CuInGa$_4$Se$_8$ (space group P$\bar{4}$2m, No. 111); DFT (PBEsol); electron effective mass 0.08 electron masses
Al$_4$InP$_4$Sb (space group I$\bar{4}$, No. 82); DFT (r2SCAN) (remark: doubtful); electron effective mass 0.34 electron masses
K$_2$NaLiTeSe (space group I2$_1$2$_1$2$_1$, No. 24); DFT (r2SCAN); electron effective mass 0.27 electron masses
Li2YSbTe3Se (space group Pm); rMGGAC (remark: doubtful); electron effective mass 0.43 electron masses
SrMgO$_4$ (space group C2, No. 5); DFT (PBEsol); electron effective mass 1.32 electron masses
NaKTl$_2$Br$_4$ (space group Cmmm, No. 65); DFT (r2SCAN) (remark: doubtful); electron effective mass 0.34 electron masses
aluminum vanadate (AlVO$_4$) (space group Cmcm, No. 63); DFT (r2SCAN) (remark: doubtful); electron effective mass 2.39 electron masses
CsNaGe$_2$F$_6$ (space group Pm, No. 6); N12; electron effective mass 1.26 electron masses
lithium triniobate (LiNb$_3$O$_8$) (space group C2/c, No. 15); HISS; electron effective mass 1.34 electron masses
MgTiO3 (space group C2/m); DFT (r2SCAN) (remark: doubtful); electron effective mass 1.58 electron masses
BeCd$_3$TeS$_3$ (space group R3m, No. 160); r2SCAN+D4; electron effective mass 0.20 electron masses
BaGa$_2$S$_2$Te$_2$ (space group Cccm, No. 66); DFT (r2SCAN); electron effective mass 0.42 electron masses
calcium hexafluoroplumbate (CaPbF$_6$) (space group R$\bar{3}$, No. 148); DFT (LDA) (remark: doubtful: it relaxed to a cell whose proportions differ from the given one's by over 8%); electron effective mass 0.84 electron masses
BeGeN$_2$ (space group I$\bar{4}$2d, No. 122); LAK; electron effective mass 0.39 electron masses
CdZnSi$_2$P$_4$ (space group I$\bar{4}$, No. 82); HLE16; electron effective mass 0.35 electron masses
Ga$_4$AlAs$_3$N$_2$ (space group C2, No. 5); DFT (LDA); electron effective mass 0.07 electron masses
Fr$_3$OI (space group P6$_3$/mmc, No. 194); DFT (PBEsol); electron effective mass 0.24 electron masses
RbKSe6At2 (space group R3); AK13; electron effective mass 0.81 electron masses
ordered BaI$_{0.5}$Cl$_{1.5}$ (space group Cm, No. 8); r2SCAN+rVV10; electron effective mass 1.29 electron masses
KCu$_3$S$_2$ (space group P$\bar{3}$m1, No. 164); DFT (PBEsol); electron effective mass 0.38 electron masses
In$_3$Ga$_2$P$_2$Sb$_3$ (space group C2, No. 5); LMBJ; electron effective mass 0.06 electron masses
ordered MgSe$_{0.4}$Te$_{0.6}$ (space group R3m, No. 160); DFT (r2SCAN); electron effective mass 0.23 electron masses
InGeS$_3$ (space group P$\bar{3}$1m, No. 162); rVV10; electron effective mass 0.15 electron masses
Bi$_4$TeSO$_{12}$ (space group C222, No. 21); DFT (r2SCAN); electron effective mass 0.64 electron masses